monoclinic ZrO$_{2}$, substitutional Co impurity at the Zr site (CoZr), charge 0, spin 5/2, about C1 symmetry, nucleus: O with 1 Co at 2.14 Å and 2 Zr at 2.26 to 2.29 Å, 2.14 Å from the atom with the most spin | hybrid DFT (HSE06) | isotropic ¹⁷O hyperfine coupling a: -18.0 MHz | axial ¹⁷O hyperfine coupling b (A∥ = a + 2b): -24.3 MHz | quadrupole coupling eQVzz/h of ¹⁷O: -14.4 MHz | field-gradient asymmetry η: 0.25 | net spin on the atom (in its Voronoi cell): 0.936 electrons | net s spin on the atom (in its PAW sphere): 0.017 electrons
hexagonal La2O3 (P-3m1), Ge on La's site next to Si on La's site, charge +1, spin 1/2, about C1 symmetry, nucleus: O with 1 Si at 1.67 Å and 2 La at 2.42 to 2.43 Å, 2.77 Å from the atom with the most spin | PBEsol on HSE06 geometries (remark: this charge is never the stable one) | isotropic ¹⁷O hyperfine coupling a: -33.7 MHz | axial ¹⁷O hyperfine coupling b (A∥ = a + 2b): -6.43 MHz | quadrupole coupling eQVzz/h of ¹⁷O: -1.99 MHz | net spin on the atom (in its Voronoi cell): 0.054 electrons
ZrHfO$_{4}$ (Pc), defect pair of a substitutional W impurity at the Hf site and the O self-interstitial (W$_{\mathrm{Hf}}$–O$_{\mathrm{i}}$), polar orthorhombic phase, Hf and Zr in alternate (001) planes, charge -1, spin 1/2, about C1 symmetry, nucleus: O with 1 W at 1.99 Å, 1 Hf at 2.11 Å and 1 Zr at 2.16 Å, part of the defect, 1.99 Å from the atom with the most spin | DD-PBE0 on HSE06 geometries | isotropic ¹⁷O hyperfine coupling a: -5.33 MHz | axial ¹⁷O hyperfine coupling b (A∥ = a + 2b): -8.33 MHz | quadrupole coupling eQVzz/h of ¹⁷O: -3.60 MHz | net spin on the atom (in its Voronoi cell): 0.053 electrons
beta-Ga$_{2}$O$_{3}$, defect pair of a substitutional Ca impurity at the Ga site and a substitutional Li impurity at the Ga site (CaGa–LiGa), charge -2, spin 1/2, on the Ga site with 4 O at a mean 1.84 Å and the Ga site with 6 O at a mean 2.00 Å, about C1 symmetry, nucleus: O with 3 Ga at 1.84 to 1.96 Å, 2.76 Å from the atom with the most spin | hybrid DFT (HSE06) | isotropic ¹⁷O hyperfine coupling a: -3.81 MHz | axial ¹⁷O hyperfine coupling b (A∥ = a + 2b): -3.39 MHz | quadrupole coupling eQVzz/h of ¹⁷O: 7.01 MHz | field-gradient asymmetry η: 0.08 | net spin on the atom (in its Voronoi cell): 0.016 electrons | net s spin on the atom (in its PAW sphere): 0.001 electrons
alpha-Al$_{2}$O$_{3}$ (R$\bar{3}$c), defect pair of a substitutional C impurity at the O site and a Cu interstitial defect (C$_{\mathrm{O}}$–Cu$_{\mathrm{i}}$), charge +1, spin 1, about C1 symmetry, nucleus: O with 4 Al at 1.85 to 2.15 Å and 1 Cu at 1.98 Å, 2.88 Å from the atom with the most spin | r2SCAN on HSE06 geometries (remark: in a test radical the isotropic part was over 25% off the all-electron value) | isotropic ¹⁷O hyperfine coupling a: -20.3 MHz | axial ¹⁷O hyperfine coupling b (A∥ = a + 2b): -6.80 MHz
cubic Y$_{2}$O$_{3}$ (Ia$\bar{3}$), defect pair of a substitutional F impurity at the O site and a substitutional Zr impurity at the Y site (FO–ZrY), charge +1, spin 1/2, on the Y site with 6 O at a mean 2.28 Å, about C1 symmetry, nucleus: O with 1 Zr at 2.06 Å and 3 Y at 2.27 to 2.33 Å, 2.06 Å from the atom with the most spin | r2SCAN on HSE06 geometries (remark: in a test radical the isotropic part was over 25% off the all-electron value) | isotropic ¹⁷O hyperfine coupling a: -15.2 MHz | axial ¹⁷O hyperfine coupling b (A∥ = a + 2b): -6.21 MHz
wurtzite ZnO (P6$_{3}$mc), substitutional Ni impurity at the Zn site (NiZn), charge 0, spin 1, about Cs symmetry, nucleus: O with 4 Zn at 1.97 to 1.98 Å, 4.95 Å from the atom with the most spin | PBEsol on HSE06 geometries | isotropic ¹⁷O hyperfine coupling a: 3.42 MHz | axial ¹⁷O hyperfine coupling b (A∥ = a + 2b): -0.56 MHz | quadrupole coupling eQVzz/h of ¹⁷O: -0.23 MHz | net spin on the atom (in its Voronoi cell): 0.004 electrons
alpha-quartz SiO$_{2}$, defect pair of a substitutional C impurity at the O site and a K interstitial defect (C$_{\mathrm{O}}$–K$_{\mathrm{i}}$), charge 0, spin 1/2, about C1 symmetry, nucleus: O with 2 Si at 1.61 to 1.62 Å, 2.78 Å from the atom with the most spin | r2SCAN on HSE06 geometries (remark: in a test radical the isotropic part was over 25% off the all-electron value) | isotropic ¹⁷O hyperfine coupling a: -4.89 MHz | axial ¹⁷O hyperfine coupling b (A∥ = a + 2b): -5.85 MHz
monoclinic HfO2 (P21/c), Nb on Hf's site next to interstitial F, charge -2, spin 1, about C1 symmetry, nucleus: O with 3 Hf at 2.14 to 2.25 Å and 1 Nb at 2.19 Å, 2.19 Å from the atom with the most spin | r2SCAN on HSE06 geometries (remark: in a test radical the isotropic part was over 25% off the all-electron value) | isotropic ¹⁷O hyperfine coupling a: -2.11 MHz | axial ¹⁷O hyperfine coupling b (A∥ = a + 2b): 1.86 MHz
rock-salt MgO, defect pair of a substitutional B impurity at the Mg site and an O vacancy (BMg–VO), charge 0, spin 1/2, about Cs symmetry, nucleus: O with 5 Mg at 1.98 to 2.06 Å, 2.75 Å from the atom with the most spin | DD-PBE0 on HSE06 geometries | isotropic ¹⁷O hyperfine coupling a: -15.9 MHz | axial ¹⁷O hyperfine coupling b (A∥ = a + 2b): -2.40 MHz | quadrupole coupling eQVzz/h of ¹⁷O: 1.27 MHz | net spin on the atom (in its Voronoi cell): 0.020 electrons
tetragonal GeO$_{2}$, substitutional Mn impurity at the Ge site (MnGe), charge -1, spin 2, about D2h symmetry, nucleus: O with 2 Ge at 1.85 to 1.87 Å and 1 Mn at 1.92 Å, 1.92 Å from the atom with the most spin, mean of 4 alike | DD-PBE0 on HSE06 geometries | isotropic ¹⁷O hyperfine coupling a: -1.16 MHz | axial ¹⁷O hyperfine coupling b (A∥ = a + 2b): -1.16 MHz | quadrupole coupling eQVzz/h of ¹⁷O: 7.19 MHz | net spin on the atom (in its Voronoi cell): 0.018 electrons
HfSiO$_{4}$ (I4$_{1}$/amd), substitutional Cu impurity at the Hf site (CuHf), charge -1, spin 1, about C2v symmetry, nucleus: O with 1 Si at 1.62 Å, 1 Cu at 2.18 Å and 1 Hf at 2.19 Å, 2.18 Å from the atom with the most spin, mean of 2 alike | PBEsol on HSE06 geometries | isotropic ¹⁷O hyperfine coupling a: -25.5 MHz | axial ¹⁷O hyperfine coupling b (A∥ = a + 2b): -6.54 MHz | quadrupole coupling eQVzz/h of ¹⁷O: 3.67 MHz | net spin on the atom (in its Voronoi cell): 0.083 electrons
zircon (ZrSiO$_{4}$), Zr vacancy (VZr), charge -1, spin 1/2, about C1 symmetry, nucleus: O with 1 Si at 1.61 Å and 2 Zr at 2.14 to 2.29 Å, 2.75 Å from the atom with the most spin | DD-PBE0 on HSE06 geometries (remark: this charge is never the stable one; the state is in doubt) | isotropic ¹⁷O hyperfine coupling a: -1.18 MHz | axial ¹⁷O hyperfine coupling b (A∥ = a + 2b): -4.02 MHz | quadrupole coupling eQVzz/h of ¹⁷O: -2.83 MHz | net spin on the atom (in its Voronoi cell): 0.020 electrons
ZnGaInO$_{4}$ (P2/m), substitutional W impurity at the In site (WIn), Ga and Zn ordered in rows, charge +2, spin 1/2, on the In site with 6 O at a mean 2.19 Å, about Ci symmetry, nucleus: O with 1 Ga at 1.97 Å and 3 In at 2.17 to 2.27 Å, 3.95 Å from the atom with the most spin, mean of 2 alike | hybrid DFT (HSE06) (remark: sensitive to the k-mesh) | isotropic ¹⁷O hyperfine coupling a: -6.42 MHz | axial ¹⁷O hyperfine coupling b (A∥ = a + 2b): -1.11 MHz | quadrupole coupling eQVzz/h of ¹⁷O: -1.65 MHz | field-gradient asymmetry η: 0.41 | net spin on the atom (in its Voronoi cell): 0.006 electrons | net s spin on the atom (in its PAW sphere): 0.001 electrons
rutile SnO$_{2}$, substitutional Au impurity at the Sn site (AuSn), charge -1, spin 1, about D2h symmetry, nucleus: O with 3 Sn at 2.04 to 2.08 Å, 4.7 Å from the atom with the most spin, mean of 2 alike | r2SCAN on HSE06 geometries (remark: the ground state is unsure; in a test radical the isotropic part was over 25% off the all-electron value) | isotropic ¹⁷O hyperfine coupling a: -9.71 MHz | axial ¹⁷O hyperfine coupling b (A∥ = a + 2b): -1.19 MHz
rutile TiO2 (P42/mnm), Tc on Ti's site, charge +1, spin 1, about C2 symmetry, nucleus: O with 2 Ti at 1.95 to 1.96 Å and 1 Tc at 1.99 Å, 1.99 Å from the atom with the most spin, mean of 2 alike | r2SCAN on HSE06 geometries (remark: in a test radical the isotropic part was over 25% off the all-electron value) | isotropic ¹⁷O hyperfine coupling a: -4.84 MHz | axial ¹⁷O hyperfine coupling b (A∥ = a + 2b): 3.28 MHz